Simulation summary

| formula | case | functional | remark | result |
|---|---|---|---|---|
| the gas-phase reaction Mo(PhEt)(CO)3 → Mo(CO)3 + PhEt | PhEt: ethylbenzene | a collision-limit estimate on PBE0-D3(BJ) | not checked against measurements | log10 k_∞ (s⁻¹), upper bound, 200 °C -8.9; log10 k_∞ (s⁻¹), upper bound, 300 °C -3.9; log10 k_∞ (s⁻¹), upper bound, 400 °C -0.4 |
| the gas-phase reaction [MgBr2]2 → 2 MgBr2 | - | a collision-limit estimate on ωB97M-V//PBE0-D3(BJ) | not checked against measurements | log10 k_∞ (s⁻¹), upper bound, 200 °C -0.3; log10 k_∞ (s⁻¹), upper bound, 300 °C 2.7; log10 k_∞ (s⁻¹), upper bound, 400 °C 4.9 |
| gas-phase reaction Hf(NH2)2(NMe2)2 → Hf(NH2)2(NMe2) + NMe2 | - | a collision-limit estimate on PBE0-D3(BJ) | not checked against measurements | log10 k_∞ (s⁻¹), upper bound, 200 °C -21.2; log10 k_∞ (s⁻¹), upper bound, 300 °C -14.1; log10 k_∞ (s⁻¹), upper bound, 400 °C -9.2 |
| gas-phase reaction [GaCl2(SMe)]2 → 2 GaCl2(SMe) | - | a collision-limit estimate on r2SCAN-D4//PBE0-D3(BJ) | not checked against measurements | log10 k_∞ (s⁻¹), upper bound, 200 °C 2.6; log10 k_∞ (s⁻¹), upper bound, 300 °C 5.6; log10 k_∞ (s⁻¹), upper bound, 400 °C 7.7 |
| the gas-phase reaction GeCl3(acac) → GeCl2(acac) + Cl | acac: acetylacetonato | a collision-limit estimate on ωB97M(2)//PBE0-D3(BJ) | not checked against measurements | log10 k_∞ (s⁻¹), upper bound, 200 °C -20.8; log10 k_∞ (s⁻¹), upper bound, 300 °C -14.2; log10 k_∞ (s⁻¹), upper bound, 400 °C -9.6 |
| gas-phase reaction CrCl → Cr + Cl | - | a collision-limit estimate on PBE0-D3(BJ) | not checked against measurements | log10 k_∞ (s⁻¹), upper bound, 200 °C -26.1; log10 k_∞ (s⁻¹), upper bound, 300 °C -19.0; log10 k_∞ (s⁻¹), upper bound, 400 °C -14.0 |
| the gas-phase reaction GaMe2(O2CH) → GaMe2 + O2CH | - | a collision-limit estimate on ωB97M-V//PBE0-D3(BJ) | not checked against measurements | log10 k_∞ (s⁻¹), upper bound, 200 °C -35.1; log10 k_∞ (s⁻¹), upper bound, 300 °C -25.5; log10 k_∞ (s⁻¹), upper bound, 400 °C -18.8 |
| gas-phase reaction [ZnH(NEt2)]2 → 2 ZnH(NEt2) | - | a collision-limit estimate on CCSD(T)//PBE0-D3(BJ) | not checked against measurements | log10 k_∞ (s⁻¹), upper bound, 200 °C 2.1; log10 k_∞ (s⁻¹), upper bound, 300 °C 5.1; log10 k_∞ (s⁻¹), upper bound, 400 °C 7.1 |
| gas-phase reaction ScF2 → ScF + F | - | a collision-limit estimate on CCSD(T)//PBE0-D3(BJ) | not checked against measurements; a ground state's spin is unsure | log10 k_∞ (s⁻¹), upper bound, 200 °C -52.4; log10 k_∞ (s⁻¹), upper bound, 300 °C -40.5; log10 k_∞ (s⁻¹), upper bound, 400 °C -32.2 |
| gas-phase reaction GeH3(hmds) → GeH3 + hmds | hmds: bis(trimethylsilyl)amido | a collision-limit estimate on CCSD(T)//PBE0-D3(BJ) | not checked against measurements | log10 k_∞ (s⁻¹), upper bound, 200 °C -22.0; log10 k_∞ (s⁻¹), upper bound, 300 °C -14.8; log10 k_∞ (s⁻¹), upper bound, 400 °C -9.7 |
| the gas-phase reaction SiCl3(OSiH3) → SiCl3 + OSiH3 | - | a collision-limit estimate on ωB97M-V//PBE0-D3(BJ) | not checked against measurements | log10 k_∞ (s⁻¹), upper bound, 200 °C -43.2; log10 k_∞ (s⁻¹), upper bound, 300 °C -32.3; log10 k_∞ (s⁻¹), upper bound, 400 °C -24.7 |
| gas-phase reaction Bi(NH2)3 → Bi(NH2)2 + NH2 | - | a collision-limit estimate on ωB97M-V//PBE0-D3(BJ) | not checked against measurements | log10 k_∞ (s⁻¹), upper bound, 200 °C -8.2; log10 k_∞ (s⁻¹), upper bound, 300 °C -3.6; log10 k_∞ (s⁻¹), upper bound, 400 °C -0.3 |
| gas-phase reaction GeF4(NH2Me) → GeF4 + MeNH2 | - | a collision-limit estimate on PBE0-D3(BJ) | not checked against measurements | log10 k_∞ (s⁻¹), upper bound, 200 °C 8.4; log10 k_∞ (s⁻¹), upper bound, 300 °C 10.0; log10 k_∞ (s⁻¹), upper bound, 400 °C 11.1 |
| gas-phase reaction Be(OEt)2 → Be(OEt) + OEt | - | a collision-limit estimate on ωB97M-V//PBE0-D3(BJ) | not checked against measurements | log10 k_∞ (s⁻¹), upper bound, 200 °C -37.1; log10 k_∞ (s⁻¹), upper bound, 300 °C -27.2; log10 k_∞ (s⁻¹), upper bound, 400 °C -20.2 |
| the gas-phase reaction BMe(NMe2)2 → B(NMe2)2 + Me | - | a collision-limit estimate on ωB97M(2)//PBE0-D3(BJ) | not checked against measurements | log10 k_∞ (s⁻¹), upper bound, 200 °C -28.2; log10 k_∞ (s⁻¹), upper bound, 300 °C -20.1; log10 k_∞ (s⁻¹), upper bound, 400 °C -14.3 |
| gas-phase reaction WOCl4(PH3) → WOCl4 + PH3 | - | a collision-limit estimate on CCSD(T)//PBE0-D3(BJ) | not checked against measurements | log10 k_∞ (s⁻¹), upper bound, 200 °C 12.8 |